DFT results

formula & symmetry & system & functional & work function [eV] & observed \\
\hline
hcp hafnium (0001) & #194 & - & DFT-r2SCAN & 4.46 & Hf (hcp, P63/mmc): work function 3.9 eV (photoemission) \\
ThGa2 & P4/nmm & (112) surface & DFT-PBE & 3.60 & - \\
IrCsSi (001) & #129 & - & DFT-PBE & 1.59 & - \\
CuAl2-type dimolybdenum boride (211) & - & - & r2SCAN+rVV10 & 4.78 & - \\